First-principles data

Mg2MnNb2O8 (C2/c), (010) surface / r2SCAN+U / ionisation energy: 5.8 eV
(21-30) NiSn3Zr5 surface (P63/mcm, #193), non-spin-polarized / PBEsol / work function Φ: 4.2 eV
Hf4NbScSi4 (P4/m, #83) / r²SCAN / magnetization M: 0.1 μB/atom
Mg2CdO3 (Immm) / r²SCAN / rigidity modulus: 88 GPa / modulus of elasticity in tension: 221 GPa
Ga4LuTi2 (I4/mmm, #139) / r²SCAN / rigidity modulus: 66 GPa / modulus of elasticity in tension: 164 GPa
Ag2Al13 (P-3m1, #164) / r²SCAN / atomic volume: 16 A^3/atom
(131) AgLaSi2 surface (Cmcm, #63) / r²SCAN / γ_surf: 1.0 J/m^2
(010) CoPd2Te2 surface (Ibam, #72) / r²SCAN / H adsorption energy (r2SCAN): 0.31 eV / r2SCAN Ead(OOH): 4.447 eV / difference in adsorption energy (H minus OOH) at the r2SCAN level: -4.13 eV
Pd5Ga3 (Pbam) / PBEsol / mass per unit volume: 10.76 g cm⁻³ / E_hull (compound itself excluded from the hull): 9 meV/atom / electronic density of states at the Fermi level N(EF): 0.42 per eV per atom
Ag4Ge2S7Zn (Cc, #9) / HSE06 / magnetization M: 0.0 μB/atom
Hf7O16Sr2 (R-3, #148), neutral vacant oxygen site (VO) / r²SCAN / M_tot(with vacancy) − M_tot(pristine): 0.00 μ_B
S3SbSc (Pnma, #62) / derived from HSE06, and from the study of doping limits (r2SCAN+rVV10, against HSE06's band edges) / separation of the n-type and p-type Fermi-level pinning energies: 1.28 eV
In2MgTb3 (P-3m1, #164) / r2SCAN+rVV10 / rigidity modulus: 30 GPa / modulus of elasticity in tension: 78 GPa
Sr3Cu4Ge4 (Immm), (114) surface / r²SCAN / work function Φ: 3.5 eV
Ag32Se32Sn7Tc (Cm, #8) / r2SCAN+rVV10 / rigidity modulus: 11 GPa / modulus of elasticity in tension: 30 GPa
In (I4/mmm, #139) / r²SCAN / magnetization M: 0.0 μB/atom